According to r2SCAN+rVV10 on r2SCAN geometries, the recoil ejection of H from the surface of m-HfO2(-111) + 0.8 HBr nm⁻² (added to the bare surface) (hydrogen at a depth of 0.39 Å from the slab's highest atom, attached through 1 H–O bond, recoiling perpendicularly outward, 0 K, 1.31 nm² cell) (remark: not checked against measurements) has a frozen-atom removal energy (to take neutral H far away with every atom frozen) of 5.22 eV.